Relaxed structures from a DFT study of Sn at the coincidence interface of Rh(111) with Si-terminated 3C-SiC(111)

They can include metastable forms and reference structures, such as a clean host or a free molecule. Learned potentials proposed many of the starting structures, and made any amorphous part.

A periodic cell (C36Rh83Si36Sn), relaxed in r2SCAN with the first 30 atoms held:
156
Lattice="8.0618 4.6545 0 -8.0618 4.6545 0 0 0 25.4217" pbc="T T T"
Si -5.378 3.107 21.382
Si -0.003 3.106 21.382
Si 5.372 3.107 21.382
Si -2.696 4.651 21.382
Si 2.679 4.651 21.382
Si 8.053 4.651 21.382
Si -5.375 6.2 21.382
Si 0 6.201 21.382
Si 5.374 6.201 21.382
C -4.483 4.653 21.872
C 0.892 4.653 21.872
C 6.267 4.653 21.872
C 0.892 1.55 22.005
C -1.796 3.102 22.023
C 3.579 3.101 22.023
C -1.795 6.204 22.005
C 3.579 6.204 22.005
C 0.892 7.756 22.023
Rh -3.145 2.312 23.864
Rh -0.437 2.327 23.864
Rh 2.23 2.311 23.864
Rh -7.18 4.664 23.864
Rh -4.483 4.653 23.932
Rh -1.805 4.665 23.864
Rh 0.892 4.653 23.932
Rh 3.57 4.665 23.864
Rh 6.267 4.653 23.932
Rh -3.124 6.982 23.864
Rh -0.458 6.966 23.864
Rh 2.251 6.982 23.864
Rh 0.892 1.551 0.594
Rh -1.795 6.206 0.593
Rh 3.58 6.206 0.593
Rh -1.8 1.565 0.655
Rh -5.836 3.869 0.655
Rh -3.123 3.875 0.657
Rh -0.461 3.868 0.656
Rh 2.25 3.876 0.657
Rh 4.914 3.868 0.655
Rh -4.487 6.218 0.655
Rh 0.889 6.217 0.655
Rh -0.438 8.53 0.657
Rh -0.448 0.777 2.817
Rh -4.479 3.101 2.816
Rh 0.894 3.102 2.819
Rh 3.581 3.103 2.847
Rh -5.825 5.43 2.823
Rh -3.135 5.43 2.817
Rh -0.451 5.431 2.82
Rh 2.24 5.433 2.826
Rh 4.924 5.43 2.82
Rh -1.794 7.754 2.823
Rh 0.893 7.755 2.846
Rh -1.793 3.102 2.856
Rh -3.142 2.329 5.027
Rh -0.457 2.329 5.013
Rh 2.236 2.329 5.022
Rh -7.166 4.657 5.019
Rh -4.479 4.654 5.022
Rh -1.795 4.661 5.025
Rh 0.892 4.651 5.026
Rh 3.587 4.652 5.026
Rh 6.271 4.658 5.026
Rh -3.126 6.985 5.008
Rh -0.446 6.984 5.026
Rh 2.239 6.97 5.008
Rh -1.788 1.555 7.216
Rh 0.877 1.56 7.205
Rh -5.829 3.87 7.182
Rh -3.147 3.876 7.223
Rh -0.458 3.89 7.214
Rh 2.232 3.872 7.218
Rh 4.929 3.888 7.214
Rh -4.46 6.211 7.19
Rh -1.789 6.21 7.234
Rh 0.907 6.197 7.21
Rh 3.582 6.201 7.235
Rh -0.455 8.528 7.217
Rh -0.48 0.756 9.42
Rh -4.464 3.09 9.424
Rh -1.788 3.1 9.385
Rh 0.872 3.142 9.41
Rh 3.605 3.14 9.378
Rh -3.102 5.409 9.43
Rh -0.427 5.432 9.42
Rh 2.233 5.419 9.418
Rh 4.949 5.431 9.425
Rh 0.884 7.73 9.375
Rh -1.8 7.77 9.423
Sn -5.787 5.435 9.483
Rh -3.107 2.306 11.589
Rh -0.425 2.337 11.592
Rh -1.789 4.638 11.591
Rh 3.562 4.659 11.592
Rh -3.141 6.997 11.591
Rh -0.441 6.961 11.588
Rh 2.243 7.002 11.583
Rh 2.251 2.343 11.657
Rh -7.206 4.626 11.655
Rh 0.897 4.658 11.729
Rh 6.264 4.645 11.75
Rh -4.443 4.63 11.867
Si -2.723 1.6 13.807
Si 2.648 1.601 13.831
Si -0.03 3.056 13.809
Si -8.018 4.664 13.84
Si -2.636 4.654 13.81
Si 2.736 4.655 13.808
Si -0.034 6.252 13.806
Si -2.724 7.71 13.806
Si 2.648 7.71 13.81
C -4.487 4.655 14.362
C 0.89 4.656 14.357
C 6.26 4.656 14.359
C 0.886 1.556 14.527
C -1.797 3.103 14.506
C 3.578 3.107 14.514
C -1.798 6.206 14.503
C 3.575 6.208 14.505
C 0.885 7.756 14.511
Si -4.485 4.654 16.323
Si 0.89 4.655 16.319
Si 6.262 4.655 16.323
Si 0.888 1.554 16.383
Si -1.797 3.103 16.37
Si 3.577 3.106 16.375
Si -1.798 6.206 16.368
Si 3.576 6.207 16.369
Si 0.889 7.757 16.374
C -0.91 1.541 16.975
C -3.595 3.114 16.969
C 1.78 3.116 16.975
C -6.264 4.654 16.972
C -0.889 4.655 16.969
C 4.484 4.657 16.972
C -3.595 6.196 16.969
C 1.78 6.195 16.971
C -0.909 7.768 16.97
Si -0.906 1.543 18.866
Si -3.593 3.11 18.863
Si 1.782 3.111 18.866
Si -6.266 4.654 18.865
Si -0.892 4.654 18.863
Si 4.482 4.655 18.865
Si -3.592 6.198 18.863
Si 1.782 6.198 18.864
Si -0.906 7.764 18.864
C -2.699 1.564 19.478
C 2.676 1.564 19.477
C -0.013 3.091 19.477
C -8.053 4.653 19.477
C -2.678 4.653 19.476
C 2.697 4.654 19.478
C -0.011 6.218 19.476
C -2.7 7.745 19.476
C 2.675 7.745 19.477

A periodic cell (C36Rh83Si36Sn), relaxed in r2SCAN with the first 30 atoms held:
156
Lattice="8.0618 4.6545 0 -8.0618 4.6545 0 0 0 25.4217" pbc="T T T"
Si -5.378 3.107 21.382
Si -0.003 3.106 21.382
Si 5.372 3.107 21.382
Si -2.696 4.651 21.382
Si 2.679 4.651 21.382
Si 8.053 4.651 21.382
Si -5.375 6.2 21.382
Si 0 6.201 21.382
Si 5.374 6.201 21.382
C -4.483 4.653 21.872
C 0.892 4.653 21.872
C 6.267 4.653 21.872
C 0.892 1.55 22.005
C -1.796 3.102 22.023
C 3.579 3.101 22.023
C -1.795 6.204 22.005
C 3.579 6.204 22.005
C 0.892 7.756 22.023
Rh -3.145 2.312 23.864
Rh -0.437 2.327 23.864
Rh 2.23 2.311 23.864
Rh -7.18 4.664 23.864
Rh -4.483 4.653 23.932
Rh -1.805 4.665 23.864
Rh 0.892 4.653 23.932
Rh 3.57 4.665 23.864
Rh 6.267 4.653 23.932
Rh -3.124 6.982 23.864
Rh -0.458 6.966 23.864
Rh 2.251 6.982 23.864
Rh 0.891 1.552 0.595
Rh -1.795 6.207 0.596
Rh 3.579 6.207 0.596
Rh -1.799 1.565 0.653
Rh -5.836 3.868 0.654
Rh -3.125 3.876 0.654
Rh -0.462 3.87 0.654
Rh 2.251 3.876 0.655
Rh 4.912 3.868 0.655
Rh -4.487 6.221 0.654
Rh 0.887 6.219 0.654
Rh -0.437 8.532 0.654
Rh -0.452 0.778 2.824
Rh -4.482 3.105 2.823
Rh -1.795 3.104 2.847
Rh 0.892 3.103 2.815
Rh -5.828 5.433 2.816
Rh -3.137 5.433 2.816
Rh -0.452 5.431 2.824
Rh 2.237 5.433 2.817
Rh 4.922 5.433 2.816
Rh -1.795 7.757 2.815
Rh 0.892 7.758 2.849
Rh 3.579 3.104 2.853
Rh -3.139 2.327 5.024
Rh -0.448 2.332 5.024
Rh 2.234 2.332 5.019
Rh -4.482 4.646 5.006
Rh -7.164 4.659 5.024
Rh -1.798 4.659 5.023
Rh 0.882 4.663 5.006
Rh 3.581 4.659 5.019
Rh 6.276 4.663 5.007
Rh -3.139 6.982 5.019
Rh -0.456 6.989 5.023
Rh 2.234 6.978 5.025
Rh -1.78 1.553 7.212
Rh 0.895 1.556 7.237
Rh -5.825 3.885 7.212
Rh -3.149 3.872 7.211
Rh -0.457 3.898 7.211
Rh 2.214 3.887 7.185
Rh 4.937 3.899 7.185
Rh -4.475 6.191 7.184
Rh -1.797 6.211 7.237
Rh 0.894 6.209 7.213
Rh 3.579 6.207 7.238
Rh -0.453 8.538 7.212
Rh -0.46 0.765 9.416
Rh -4.49 3.121 9.414
Rh -1.795 3.108 9.384
Rh 0.847 3.119 9.409
Sn 3.579 3.107 9.438
Rh -5.832 5.404 9.415
Rh -3.127 5.389 9.412
Rh -0.434 5.433 9.415
Rh 2.213 5.455 9.414
Rh 4.957 5.467 9.411
Rh -1.764 7.77 9.413
Rh 0.892 7.762 9.385
Rh -3.126 2.327 11.594
Rh -0.452 2.347 11.593
Rh -7.199 4.652 11.592
Rh -1.806 4.652 11.595
Rh -3.105 6.983 11.649
Rh -0.429 6.965 11.592
Rh 2.246 7.018 11.59
Rh 2.216 2.308 11.651
Rh -4.483 4.671 11.721
Rh 0.901 4.658 11.72
Rh 3.568 4.69 11.651
Rh 6.261 4.656 11.72
Si -2.719 1.596 13.807
Si 2.669 1.594 13.831
Si -0.03 3.055 13.808
Si 2.728 4.643 13.831
Si -8.012 4.654 13.811
Si -2.639 4.653 13.808
Si -0.032 6.251 13.81
Si -2.722 7.722 13.832
Si 2.657 7.709 13.811
C -4.48 4.649 14.366
C 0.886 4.652 14.365
C 6.268 4.658 14.366
C 0.894 1.549 14.507
C -1.796 3.101 14.505
C 3.579 3.101 14.532
C -1.797 6.207 14.507
C 3.577 6.202 14.507
C 0.891 7.756 14.507
Si -4.481 4.651 16.325
Si 0.889 4.653 16.325
Si 6.267 4.655 16.325
Si 0.892 1.55 16.372
Si -1.796 3.101 16.37
Si 3.579 3.101 16.387
Si -1.796 6.205 16.372
Si 3.579 6.204 16.372
Si 0.892 7.756 16.371
C -0.905 1.541 16.972
C -3.592 3.11 16.972
C 1.779 3.112 16.977
C -6.262 4.653 16.971
C -0.89 4.653 16.972
C 4.488 4.655 16.977
C -3.592 6.192 16.977
C 1.781 6.194 16.971
C -0.906 7.766 16.971
Si -0.903 1.543 18.864
Si -3.591 3.108 18.864
Si 1.782 3.109 18.867
Si -6.266 4.653 18.864
Si -0.892 4.653 18.864
Si 4.484 4.654 18.866
Si -3.59 6.196 18.867
Si 1.784 6.197 18.864
Si -0.904 7.763 18.864
C -2.697 1.563 19.478
C 2.677 1.562 19.478
C -0.013 3.09 19.478
C -8.052 4.652 19.477
C -2.677 4.651 19.478
C 2.697 4.652 19.478
C -0.01 6.217 19.477
C -2.699 7.744 19.478
C 2.675 7.744 19.477

A periodic cell (C36Rh83Si36Sn), relaxed in r2SCAN with the first 30 atoms held:
156
Lattice="8.0618 4.6545 0 -8.0618 4.6545 0 0 0 25.4217" pbc="T T T"
Si -5.378 3.107 21.382
Si -0.003 3.106 21.382
Si 5.372 3.107 21.382
Si -2.696 4.651 21.382
Si 2.679 4.651 21.382
Si 8.053 4.651 21.382
Si -5.375 6.2 21.382
Si 0 6.201 21.382
Si 5.374 6.201 21.382
C -4.483 4.653 21.872
C 0.892 4.653 21.872
C 6.267 4.653 21.872
C 0.892 1.55 22.005
C -1.796 3.102 22.023
C 3.579 3.101 22.023
C -1.795 6.204 22.005
C 3.579 6.204 22.005
C 0.892 7.756 22.023
Rh -3.145 2.312 23.864
Rh -0.437 2.327 23.864
Rh 2.23 2.311 23.864
Rh -7.18 4.664 23.864
Rh -4.483 4.653 23.932
Rh -1.805 4.665 23.864
Rh 0.892 4.653 23.932
Rh 3.57 4.665 23.864
Rh 6.267 4.653 23.932
Rh -3.124 6.982 23.864
Rh -0.458 6.966 23.864
Rh 2.251 6.982 23.864
Rh 0.892 1.552 0.591
Rh -0.461 3.869 0.648
Rh 2.249 3.876 0.648
Rh -1.796 6.207 0.591
Rh 0.888 6.218 0.648
Rh 3.579 6.207 0.591
Rh -1.8 1.565 0.65
Rh -5.836 3.868 0.651
Rh -3.125 3.876 0.651
Rh 4.912 3.868 0.65
Rh -4.487 6.219 0.651
Rh -0.437 8.53 0.651
Rh -0.451 0.776 2.81
Rh -4.481 3.103 2.81
Rh -1.795 3.103 2.84
Rh 0.891 3.102 2.812
Rh 3.578 3.103 2.84
Rh -5.829 5.429 2.811
Rh -3.14 5.434 2.811
Rh -0.453 5.432 2.813
Rh 2.237 5.431 2.813
Rh 4.923 5.432 2.81
Rh -1.797 7.758 2.809
Rh 0.891 7.757 2.841
Rh -3.14 2.331 5.013
Rh -0.454 2.325 5.007
Rh 2.234 2.329 5.005
Rh -7.169 4.657 5.013
Rh -4.483 4.656 5.013
Rh -1.796 4.657 5.005
Rh 0.891 4.655 5.011
Rh 3.583 4.657 5.006
Rh 6.265 4.655 5.013
Rh -3.14 6.982 5.013
Rh -0.454 6.987 5.007
Rh 2.235 6.983 5.005
Rh -1.782 1.549 7.202
Rh 0.89 1.53 7.185
Rh -5.828 3.881 7.199
Rh -3.139 3.882 7.198
Rh -0.458 3.888 7.185
Rh 2.232 3.873 7.185
Rh 4.919 3.897 7.204
Rh -4.483 6.21 7.198
Rh -1.817 6.221 7.185
Rh 0.9 6.21 7.185
Rh 3.6 6.22 7.185
Rh -0.464 8.527 7.204
Rh 0.885 3.075 9.327
Rh 2.265 5.445 9.328
Rh -0.478 5.454 9.328
Rh -0.463 0.769 9.417
Rh -4.478 3.123 9.39
Rh -1.792 3.101 9.373
Rh 3.58 3.112 9.374
Rh -5.815 5.42 9.391
Rh -3.158 5.43 9.391
Rh 4.936 5.429 9.416
Rh -1.8 7.775 9.415
Rh 0.884 7.76 9.373
Sn 0.891 4.658 11.512
Rh -3.125 2.31 11.583
Rh 2.274 2.274 11.562
Rh -0.436 2.375 11.621
Rh -7.197 4.657 11.582
Rh -1.867 4.654 11.561
Rh 3.532 4.651 11.623
Rh -0.424 6.949 11.623
Rh -3.127 7.009 11.582
Rh 2.266 7.048 11.561
Rh -4.484 4.659 11.716
Rh 6.265 4.658 11.742
Si -2.72 1.6 13.806
Si 2.655 1.599 13.807
Si -8.008 4.655 13.807
Si -2.635 4.655 13.808
Si -2.719 7.707 13.807
Si 2.657 7.708 13.808
Si -0.04 3.041 13.867
Si 2.755 4.653 13.867
Si -0.039 6.269 13.868
C -4.482 4.654 14.358
C 0.892 4.654 14.406
C 6.267 4.654 14.353
C 0.896 1.544 14.523
C -1.805 3.103 14.524
C 3.584 3.094 14.524
C -1.803 6.206 14.523
C 3.584 6.212 14.523
C 0.897 7.766 14.524
Si -4.483 4.654 16.325
Si 0.892 4.654 16.338
Si 6.266 4.654 16.322
Si 0.895 1.548 16.384
Si -1.799 3.104 16.385
Si 3.58 3.098 16.385
Si -1.799 6.204 16.384
Si 3.58 6.209 16.384
Si 0.895 7.76 16.385
C -0.906 1.539 16.975
C -3.595 3.115 16.981
C 1.783 3.11 16.985
C -6.259 4.654 16.981
C -0.891 4.654 16.985
C 4.488 4.654 16.975
C -3.594 6.192 16.981
C 1.784 6.197 16.985
C -0.906 7.768 16.975
Si -0.904 1.542 18.867
Si -3.592 3.11 18.871
Si 1.784 3.108 18.87
Si -6.264 4.654 18.871
Si -0.892 4.653 18.87
Si 4.484 4.653 18.867
Si -3.592 6.196 18.871
Si 1.784 6.198 18.87
Si -0.904 7.764 18.867
C -2.698 1.563 19.479
C 2.677 1.562 19.483
C -0.012 3.089 19.48
C -8.051 4.652 19.479
C -2.677 4.652 19.483
C 2.698 4.652 19.48
C -0.011 6.218 19.48
C -2.699 7.744 19.479
C 2.676 7.745 19.483

A periodic cell (C36Rh83Si36Sn), relaxed in r2SCAN with the first 30 atoms held:
156
Lattice="8.0618 4.6545 0 -8.0618 4.6545 0 0 0 25.4217" pbc="T T T"
Si -5.378 3.107 21.382
Si -0.003 3.106 21.382
Si 5.372 3.107 21.382
Si -2.696 4.651 21.382
Si 2.679 4.651 21.382
Si 8.053 4.651 21.382
Si -5.375 6.2 21.382
Si 0 6.201 21.382
Si 5.374 6.201 21.382
C -4.483 4.653 21.872
C 0.892 4.653 21.872
C 6.267 4.653 21.872
C 0.892 1.55 22.005
C -1.796 3.102 22.023
C 3.579 3.101 22.023
C -1.795 6.204 22.005
C 3.579 6.204 22.005
C 0.892 7.756 22.023
Rh -3.145 2.312 23.864
Rh -0.437 2.327 23.864
Rh 2.23 2.311 23.864
Rh -7.18 4.664 23.864
Rh -4.483 4.653 23.932
Rh -1.805 4.665 23.864
Rh 0.892 4.653 23.932
Rh 3.57 4.665 23.864
Rh 6.267 4.653 23.932
Rh -3.124 6.982 23.864
Rh -0.458 6.966 23.864
Rh 2.251 6.982 23.864
Rh 0.887 1.559 0.591
Rh -1.8 6.215 0.591
Rh 3.575 6.214 0.592
Rh -1.804 1.572 0.651
Rh -5.842 3.876 0.651
Rh -3.129 3.884 0.652
Rh -0.466 3.876 0.653
Rh 2.245 3.882 0.652
Rh 4.908 3.876 0.653
Rh -4.492 6.227 0.65
Rh 0.883 6.226 0.651
Rh -0.442 8.539 0.654
Rh -0.459 0.793 2.817
Rh -4.491 3.116 2.81
Rh -1.805 3.119 2.843
Rh 0.883 3.117 2.816
Rh 3.57 3.119 2.845
Rh -5.836 5.447 2.815
Rh -3.147 5.447 2.815
Rh -0.463 5.447 2.813
Rh 2.228 5.448 2.817
Rh 4.913 5.447 2.813
Rh -1.803 7.772 2.813
Rh 0.883 7.77 2.842
Rh -0.464 2.347 5.016
Rh -3.155 2.352 5.012
Rh 2.223 2.353 5.015
Rh -7.18 4.681 5.01
Rh -4.494 4.678 5.014
Rh -1.809 4.681 5.011
Rh 0.878 4.678 5.012
Rh 3.568 4.683 5.018
Rh 6.255 4.679 5.012
Rh -3.152 7.002 5.013
Rh -0.469 7.004 5.018
Rh 2.221 7.001 5.012
Rh -1.802 1.587 7.2
Rh 0.878 1.577 7.218
Rh -5.844 3.897 7.171
Rh -3.169 3.907 7.2
Rh -0.487 3.928 7.181
Rh 2.212 3.903 7.196
Rh 4.921 3.926 7.178
Rh -4.492 6.232 7.206
Rh -1.814 6.238 7.226
Rh 0.884 6.224 7.203
Rh 3.563 6.232 7.226
Rh -0.466 8.562 7.196
Rh 0.823 3.166 9.341
Rh 3.593 3.159 9.33
Rh -0.483 0.806 9.406
Rh -4.505 3.148 9.402
Rh -1.827 3.152 9.364
Rh -5.823 5.417 9.377
Rh -3.174 5.452 9.424
Rh -0.462 5.473 9.414
Rh 2.206 5.459 9.414
Rh 4.921 5.478 9.402
Rh -1.81 7.815 9.382
Rh 0.881 7.786 9.354
Sn 2.202 2.41 11.456
Rh -3.161 2.386 11.598
Rh -0.5 2.391 11.594
Rh -7.261 4.657 11.557
Rh -1.851 4.692 11.574
Rh 3.547 4.74 11.598
Rh -0.46 7.024 11.592
Rh -3.081 7.055 11.553
Rh 2.223 7.068 11.569
Rh 6.229 4.717 11.674
Rh 0.853 4.742 11.789
Rh -4.569 4.811 12.047
Si -2.709 1.58 13.792
Si -0.035 3.048 13.817
Si -8.011 4.632 13.79
Si -2.603 4.632 13.82
Si 2.746 4.652 13.821
Si -0.03 6.249 13.801
Si -2.698 7.697 13.788
Si 2.659 7.67 13.818
Si -5.349 6.157 13.991
C -4.441 4.581 14.426
C 0.898 4.641 14.363
C 6.275 4.64 14.367
C 0.912 1.534 14.5
C -1.783 3.078 14.519
C 3.586 3.076 14.502
C -1.788 6.193 14.511
C 3.593 6.183 14.519
C 0.898 7.745 14.51
Si 0.896 4.646 16.322
Si 6.274 4.641 16.317
Si 0.898 1.539 16.378
Si -1.785 3.087 16.38
Si 3.588 3.091 16.379
Si -4.463 4.622 16.364
Si -1.786 6.195 16.373
Si 3.588 6.189 16.379
Si 0.897 7.744 16.372
C -0.896 1.526 16.973
C -3.579 3.088 16.99
C 1.788 3.103 16.971
C -6.254 4.641 16.975
C -0.881 4.643 16.973
C 4.495 4.639 16.973
C -3.585 6.181 16.976
C 1.788 6.184 16.973
C -0.899 7.756 16.974
Si -0.898 1.534 18.866
Si -3.584 3.097 18.876
Si 1.787 3.103 18.866
Si -6.262 4.646 18.869
Si -0.886 4.647 18.866
Si 4.488 4.644 18.866
Si -3.585 6.19 18.87
Si 1.787 6.19 18.866
Si -0.9 7.756 18.865
C 2.681 1.557 19.476
C -0.008 3.083 19.477
C -2.672 4.645 19.479
C 2.701 4.646 19.477
C -0.007 6.211 19.477
C 5.37 6.207 19.479
C -2.695 7.737 19.478
C 2.679 7.737 19.478
C 0.014 9.3 19.478

A slab (C36Rh83Si36Sn, net moment 5.1 μB), relaxed in r2SCAN with the first 30 atoms held:
156
Lattice="8.0618 4.6545 0 -8.0618 4.6545 0 0 0 36.14" pbc="T T F"
Si -5.377 3.107 14.035
Si -0.003 3.106 14.035
Si 5.372 3.107 14.035
Si -2.696 4.651 14.035
Si 2.679 4.651 14.035
Si 8.054 4.651 14.035
Si -5.374 6.2 14.035
Si 0 6.201 14.035
Si 5.375 6.201 14.035
C -4.483 4.653 14.525
C 0.892 4.653 14.525
C 6.267 4.653 14.525
C 0.892 1.55 14.658
C -1.795 3.102 14.677
C 3.579 3.101 14.677
C -1.795 6.204 14.658
C 3.579 6.204 14.658
C 0.892 7.756 14.677
Rh -3.145 2.312 16.517
Rh -0.436 2.327 16.517
Rh 2.23 2.311 16.517
Rh -7.179 4.664 16.517
Rh -1.804 4.665 16.517
Rh 3.57 4.665 16.517
Rh -3.123 6.982 16.517
Rh -0.457 6.966 16.517
Rh 2.251 6.982 16.517
Rh -4.483 4.653 16.585
Rh 0.892 4.653 16.585
Rh 6.267 4.653 16.585
Si 2.683 1.55 6.496
Si -0.004 3.1 6.496
Si 5.37 3.1 6.496
Si -2.69 4.652 6.496
Si 2.685 4.652 6.496
Si 8.059 4.652 6.496
Si -0.004 6.205 6.496
Si 5.37 6.205 6.496
Si 2.683 7.754 6.496
C 0.892 1.549 7.093
C -1.795 3.101 7.094
C 3.579 3.101 7.094
C -4.482 4.652 7.089
C 0.892 4.652 7.089
C 6.267 4.652 7.089
C -1.795 6.204 7.093
C 3.579 6.204 7.093
C 0.892 7.755 7.094
Si 0.892 1.549 9.001
Si -1.795 3.101 9.002
Si 3.579 3.101 9.002
Si -4.482 4.652 8.996
Si 0.892 4.652 8.996
Si 6.267 4.652 8.996
Si -1.795 6.204 9.001
Si 3.579 6.204 9.001
Si 0.892 7.755 9.002
C -0.901 1.547 9.61
C -3.588 3.103 9.61
C 1.786 3.103 9.61
C -6.271 4.653 9.61
C -0.897 4.653 9.61
C 4.478 4.653 9.61
C -3.588 6.201 9.61
C 1.787 6.201 9.61
C -0.901 7.758 9.61
Si -0.9 1.547 11.513
Si -3.588 3.103 11.512
Si 1.786 3.103 11.513
Si -6.271 4.653 11.513
Si -0.897 4.653 11.513
Si 4.478 4.653 11.513
Si -3.588 6.201 11.513
Si 1.787 6.201 11.513
Si -0.901 7.758 11.513
C -2.696 1.56 12.121
C 2.679 1.56 12.121
C -0.01 3.092 12.121
C -8.054 4.652 12.121
C -2.68 4.651 12.121
C 2.695 4.651 12.121
C -0.008 6.214 12.121
C -2.697 7.746 12.121
C 2.677 7.746 12.121
Rh 0.891 1.549 18.672
Rh -1.8 1.563 18.737
Rh -5.836 3.868 18.737
Rh -3.126 3.872 18.737
Rh -0.461 3.868 18.735
Rh 2.248 3.872 18.735
Rh 4.913 3.867 18.737
Rh -4.486 6.217 18.737
Rh -1.796 6.203 18.672
Rh 0.888 6.217 18.735
Rh 3.578 6.203 18.671
Rh -0.438 8.527 18.737
Rh -0.451 0.775 20.902
Rh -4.483 3.099 20.903
Rh -1.796 3.101 20.935
Rh 0.892 3.101 20.906
Rh 3.58 3.101 20.935
Rh -5.829 5.429 20.903
Rh -3.138 5.429 20.902
Rh -0.453 5.428 20.906
Rh 2.235 5.428 20.904
Rh 4.92 5.429 20.903
Rh -1.796 7.753 20.903
Rh 0.892 7.757 20.935
Rh -3.145 2.324 23.111
Rh -0.453 2.325 23.107
Rh 2.234 2.328 23.107
Rh -7.169 4.658 23.111
Rh -4.483 4.653 23.108
Rh -1.793 4.652 23.107
Rh 0.892 4.652 23.119
Rh 3.579 4.652 23.107
Rh 6.266 4.653 23.108
Rh -3.136 6.976 23.111
Rh -0.452 6.98 23.107
Rh 2.233 6.977 23.107
Rh -1.79 1.548 25.314
Rh 0.891 1.54 25.293
Rh -5.824 3.871 25.313
Rh -3.138 3.882 25.314
Rh -0.452 3.877 25.325
Rh 2.234 3.876 25.325
Rh 4.918 3.883 25.313
Rh -4.49 6.203 25.314
Rh -1.804 6.208 25.293
Rh 0.891 6.203 25.325
Rh 3.586 6.208 25.292
Rh -0.457 8.525 25.314
Rh -0.446 0.775 27.486
Rh -4.482 3.095 27.486
Rh -1.797 3.1 27.5
Rh 0.89 3.111 27.506
Rh 3.579 3.1 27.5
Rh -5.832 5.429 27.486
Rh -3.135 5.433 27.486
Rh -0.444 5.423 27.506
Rh 2.227 5.423 27.505
Rh 4.918 5.433 27.486
Rh -1.799 7.75 27.486
Rh 0.891 7.756 27.5
Rh -3.151 2.318 29.645
Rh -7.175 4.66 29.647
Rh -3.135 6.973 29.647
Rh -0.481 2.294 29.658
Rh 2.259 2.293 29.658
Rh -1.839 4.643 29.658
Rh 3.613 4.642 29.657
Rh -4.485 4.651 29.651
Rh 6.264 4.651 29.65
Rh -0.468 7.016 29.658
Rh 2.244 7.016 29.657
Sn 0.888 4.651 30
